Computed values

formula; system; method; remark; result
substrate-free GeO₂ film (tetragonal rutile, P42/mnm) with (100) orientation and 6 layers of cations; 2 by 2 cell, each surface having taken up 5 H₂O for every 51 Å²; r2SCAN+rVV10; not checked against measurements; "mean bond length in cation layer 1 (counted from the surface, mean of both faces) 1.884 Å; mean bond length in cation layer 2 (counted from the surface, mean of both faces) 1.887 Å; mean bond length in cation layer 3 (counted from the surface, mean of both faces) 1.886 Å"
substrate-free HfO₂ film 8 cation layers thick, cut parallel to the (110) plane of the tetragonal P42/nmc crystal; indexing cell: 3.6 × 3.6 × 5.2 Å, adsorbates: none; r2SCAN+rVV10; "not checked against measurements; it may have no barrier to the lower form; only metastable"; "mean bond length in cation layer 1 (counted from the face with the higher vacuum level) 2.058 Å; mean bond length in cation layer 2 (counted from the face with the higher vacuum level) 2.125 Å; mean bond length in cation layer 3 (counted from the face with the higher vacuum level) 2.143 Å; mean bond length in cation layer 4 (counted from the face with the higher vacuum level) 2.138 Å; mean bond length in cation layer 5 (counted from the face with the higher vacuum level) 2.144 Å; mean bond length in cation layer 6 (counted from the face with the higher vacuum level) 2.139 Å"
a free-standing (110) film of 4 cation layers cut from α-PbO2-type (Pbcn) TiO2; indexed on a 4.5 × 5.5 × 4.9 Å cell, with 2 HF taken up on each face per 35 Å² cell; r2SCAN+rVV10; not checked against measurements; "mean bond length in cation layer 1 (counted from the surface, mean of both faces) 1.925 Å; mean bond length in cation layer 2 (counted from the surface, mean of both faces) 1.941 Å"